- hydrogen-passivated silicon (111) surface, reaction AsH3(g) + H* → AsH2* + H2(g) (exchange with a surface group; the two bonds swap partners) at a surface Si atom, 1.15 nm² cell: HSE06-D3(BJ)//r2SCAN+rVV10 (remark: its k-points omit Γ, so the gap may be too wide) lowest unoccupied level of the slab (after the step, with any gaseous product gone, relative to vacuum) -3.57 eV
- SiO2 (amorphous, OH coverage 4.1 nm⁻²), reaction O-H* + SiH3Me → O-SiH2Me* + H2 (first ligand exchange), 1.45 nm² cell: HSE06-D3(BJ)//r2SCAN+rVV10 (remark: one patch of a glass that a learned potential made) lowest unoccupied level of the slab (after the step, with any gaseous product gone, relative to vacuum) -1.61 eV
- H-terminated Ge(111) (one H per surface Ge atom), etch step (*Ge)3GeH + H2O(g) + H2O(g) → (*Ge)2GeH(OH) + *GeH + H2O(g) (H2O breaking the Ge-Ge back bond, with a second H2O as the proton's relay), 1.25 nm² cell: HSE06-D3(BJ)//r2SCAN+rVV10 (remark: its k-points omit Γ, so the gap may be too wide) lowest unoccupied level of the slab (after the step, with any gaseous product gone, relative to vacuum) -2.84 eV
- β-Si3N4(0001) with 6.0 NH2 and 6.0 NH per nm², etch step (*N)2(*NH)Si(CF3) + HCl(g) → (*N)2(*NH)SiCl + CHF3(g) (HCl replacing CF3), 1.50 nm² cell: HSE06-D3(BJ)//r2SCAN+rVV10 lowest unoccupied level of the slab (after the step, with any gaseous product gone, relative to vacuum) -0.77 eV